First-principles data

With r²SCAN+rVV10, we obtain for orthorhombic Rb₂SnCl₂F₂ in Pnma a magnetization M of 0.0 Bohr magnetons per atom.

Calculations on rhombohedral AlRhO₃ in R3̄ with r²SCAN yield a magnetization M of 0.0 Bohr magnetons per atom.

With r²SCAN+rVV10, we obtain for trigonal KAl₃SnP₄ in P3m1 a D_calc of 2.88 g cm⁻³, a formation energy ΔEcp relative to the most competing phases of 21 meV per atom and a crystal binding energy relative to isolated atoms of 3.93 eV/atom.

With GGA-PBEsol, we obtain for a (101̄1) slab of WC-type osmium monoboride a surface energy of 3.6 J m⁻².

With r²SCAN+rVV10, at 0 K, by one route, we obtain for monoclinic Sn₅P₁₂S₅ in Pm a spontaneous electric polarisation (Ps) of 34.0 μC cm⁻².

Calculations on orthorhombic ordered In₀.₅GaAl₀.₅BiSb in Pmm2 with r²SCAN yield a V/N of 32 Å3/atom.

With r²SCAN+rVV10, we obtain for rhombohedral Cu₄S₅ in R3m a current spin polarization P (majority minus minority) of 0.00 %, a root-mean-square Fermi speed ⟨v_F²⟩^(1/2) of 4.74 10⁵ m/s, a smallest unscreened plasma frequency for any polarisation direction of 1.56 eV, a ρλ figure of merit of 19.7 10⁻¹⁶ Ω m², a ρλ figure of merit along the optimum axis of 14.1 10⁻¹⁶ Ω m² and a ρ × λ (worst-case axis) of 94.9 10⁻¹⁶ Ω m².

With r²SCAN+rVV10, we obtain for LuSe2S in Cmcm a D_calc of 7.20 g cm⁻³, a formation energy ΔEcp relative to the most competing phases of 24 meV per atom, a crystal binding energy relative to isolated atoms of 4.65 eV/atom and a Fermi-level density of states of 0.14 per eV per atom.